{"formula": "the reaction cyclo[CH(SiCl)CHCHCHCH]* → cyclo[CH(Si)CHCHCHCH]* + Cl* on Ru/Si-terminated CsCl-type RuSi(110)", "xc": "rev-vdW-DF2", "Cl-Si distance in the transition state (breaking bond) [Å]": 2.91, "magnitude of the transition state's imaginary frequency (rigid slab) [cm-1]": 69, "net Bader charge on the adsorbate in the transition state [e]": -0.44, "zero-point correction to the forward barrier [eV]": -0.02}
{"formula": "elementary step *SiHCl3 → *SiHCl2 + *Cl on tetragonal-phase MoSi2(110) with mixed Mo/Si termination", "xc": "rev-vdW-DF2", "Cl-Si distance in the transition state (breaking bond) [Å]": 3.35, "magnitude of the transition state's imaginary frequency (rigid slab) [cm-1]": 16, "net Bader charge on the adsorbate in the transition state [e]": -0.75, "zero-point correction to the forward barrier [eV]": -0.01}
{"formula": "the reaction SiCl2I* → SiClI* + Cl* on Si-terminated ZrSi2(021) (axes c < a < b)", "xc": "rev-vdW-DF2", "remark": "the barrier may be too low, as DFT didn't follow the whole path", "Cl-Si distance in the transition state (breaking bond) [Å]": 2.70, "magnitude of the transition state's imaginary frequency (rigid slab) [cm-1]": 45, "net Bader charge on the adsorbate in the transition state [e]": -0.78, "zero-point correction to the forward barrier [eV]": -0.03}
{"formula": "the reaction cyclo[CH(SiCl3)CHCHCHCH]* → cyclo[CH(SiCl2)CHCHCHCH]* + Cl* on Si-terminated NiSi2(111)", "xc": "rev-vdW-DF2", "Cl-Si distance in the transition state (breaking bond) [Å]": 2.38, "magnitude of the transition state's imaginary frequency (rigid slab) [cm-1]": 146, "net Bader charge on the adsorbate in the transition state [e]": -1.33, "zero-point correction to the forward barrier [eV]": -0.03}
{"formula": "the reaction SiHCl2* → SiHCl* + Cl* on Rh(211)", "xc": "rev-vdW-DF2", "Cl-Si distance in the transition state (breaking bond) [Å]": 2.39, "magnitude of the transition state's imaginary frequency (rigid slab) [cm-1]": 45, "net Bader charge on the adsorbate in the transition state [e]": 0.15, "zero-point correction to the forward barrier [eV]": -0.01}
{"formula": "dissociation of adsorbed SiCl3 into SiCl2* and Cl* on Si-terminated NbSi2(10-12)", "xc": "rev-vdW-DF2", "Cl-Si distance in the transition state (breaking bond) [Å]": 2.42, "magnitude of the transition state's imaginary frequency (rigid slab) [cm-1]": 43, "net Bader charge on the adsorbate in the transition state [e]": -0.64, "zero-point correction to the forward barrier [eV]": -0.01}
{"formula": "elementary step SiH2Cl2* → SiH2Cl* + Cl* on NiSi(111) (Ni/Si termination, Si precoverage 2.6 nm⁻²)", "case": "supercell area of 1.16 nm²", "xc": "rev-vdW-DF2", "Cl-Si distance in the transition state (breaking bond) [Å]": 2.43, "magnitude of the transition state's imaginary frequency (rigid slab) [cm-1]": 203, "net Bader charge on the adsorbate in the transition state [e]": -0.30, "zero-point correction to the forward barrier [eV]": -0.05}
{"formula": "surface step cyclo[CH(SiCl)CHCHCHCH]* → cyclo[CH(Si)CHCHCHCH]* + Cl* on the Si-terminated C54-TiSi2(111) surface", "xc": "rev-vdW-DF2", "Cl-Si distance in the transition state (breaking bond) [Å]": 2.75, "magnitude of the transition state's imaginary frequency (rigid slab) [cm-1]": 68, "net Bader charge on the adsorbate in the transition state [e]": -1.68, "zero-point correction to the forward barrier [eV]": -0.02}
{"formula": "SiCl2I2* → SiClI2* + Cl* step on the Si-terminated RhSi(011) slab (MnP prototype, axes b < a < c)", "xc": "rev-vdW-DF2", "remark": "a reactant or product has no intact minimum; further bonds break past the saddle", "Cl-Si distance in the transition state (breaking bond) [Å]": 2.14, "magnitude of the transition state's imaginary frequency (rigid slab) [cm-1]": 53, "net Bader charge on the adsorbate in the transition state [e]": -0.22, "zero-point correction to the forward barrier [eV]": -0.02}
{"formula": "the reaction SiClI3* → SiI3* + Cl* on Si-terminated CoSi2(111)", "xc": "rev-vdW-DF2", "Cl-Si distance in the transition state (breaking bond) [Å]": 2.57, "magnitude of the transition state's imaginary frequency (rigid slab) [cm-1]": 101, "net Bader charge on the adsorbate in the transition state [e]": -0.55, "zero-point correction to the forward barrier [eV]": -0.04}